Simulation summary

clean Ge(111)-(2×2) with adatoms, reaction NH3(g) → NH2* + H* (dissociative adsorption; NH2 goes to the Ge adatom and H to the Ge rest atom) at an adatom and the nearest rest atom (bare Ge and bare Ge), 1.66 nm² cell / HSE06-D3(BJ)//r2SCAN+rVV10 (remark: not checked against measurements) / pre-reaction adsorption energy, negative when bound -0.47 eV / reaction energy relative to the separated reactants -0.52 eV
interstitially incorporated Cu close to where the SiO₂ film meets the Si(001) substrate in model 2, 2.7 Å into the Si from interface 1, bonded to 1 O + 6 Si at charge +1, bonded to 1 O + 1 Si at charge -1 / DFT-HSE06 (remark: one site in one model) / M_tot (spin) for charge state +1 0.00 μB / nearest-neighbour distance of the Cu atom (Cu–Si), q = +1 2.383 Å / intrinsic atomic orbital charge, Cu atom, q = +1 0.77 e